Calculated properties

According to AM05, NaLiNb2O6 in R3 has a mean high-frequency relative permittivity of 4.194, a long-wavelength index of refraction (isotropic average) of 2.048 and a ne − no of -0.426.
At the GGA-PBEsol level, tetragonal In6AlAs7 in I-4m2, no. 119 shows a ΔHf of -0.22 eV atom⁻¹.